Q: What does HSE06 ΔSCF on r²SCAN+rVV10 geometries give for a surface Ga atom (bonded to 5 O, and to Cl of the adsorbate; 1.8 Å below the adsorbate-free surface's top heavy atom) beside intact adsorbed MoO2Cl2 on amorphous InGaZnO₄ surface at a coverage of 6.9 OH per nm² (coverage 0.86 × 10¹⁴ cm⁻²) (remark: its lab check passed, but had no case like this; one small patch, and a learned potential made the glass; the surface is metastable, as it has a lower form; partly dissociated, with a bond stretched by over 18%; at best metastable, as a reacted form is lower; a bond of the surface opens)?
A: The Ga 2p3/2 chemical shift referenced to the substrate's own Ga 2p3/2 line is 0.83 eV.